formula  space group  system  method  remark  result
monoclinic HfO2  P21/c  N on O's site, charge +2, at a 3-fold site of O, C1 symmetry, local vibrational mode: the only one, mainly a stretch of O-N  HSE06 at r2SCAN's lattice  its lab check passed, but had no case like this  harmonic wavenumber 1046 cm-1
amorphous SiO2 with 4.1 OH per nm²  -  band of the symmetric Si-O stretch of OH bonded to Si (mixed with the motion of the slab's own bonds; one mode per cell) at the reacting site after the step O-H* + SiMe3Cl → O-SiMe3* + HCl, 1.5 nm² cell  r2SCAN+rVV10  such values missed their lab check in r2SCAN+rVV10; one small patch, and a learned potential made the glass; the product may have lower forms  harmonic wavenumber 905 cm-1
beta-silicon nitride  -  N_Si, charge +2, Cs symmetry, local vibrational mode: the 2nd highest of 4  r2SCAN  may lie within the host's longitudinal optical band  harmonic wavenumber 1148 cm-1
diamond cubic silicon  -  Bi_Si–C_i, charge +1, Cs symmetry, local vibrational mode: the 3rd highest of 3, mostly of atoms other than the defect's C  HSE06 at r2SCAN's lattice  -  harmonic wavenumber (64-site cell, one k-point) 549 cm-1